Simulation summary

When the band of the rock of CH3 bonded to C (mixed with the rock of CH2 bonded to C and N; the highest in wavenumber of 3 such; one mode per cell) at the reacting site after the step O-H* + SiMe3(NEt2) → O-SiMe2(NEt2)* + CH4 on hydroxylated α-cristobalite SiO<sub>2</sub>(101) (single silanols, 4.9 OH/nm²) (1.6 nm² surface cell) is calculated with PBEsol (remark: not checked against measurements; the product may have lower forms; rough, from few k-points), the per-cell infrared absorption intensity summed over x and y in the surface plane is 50 km/mol.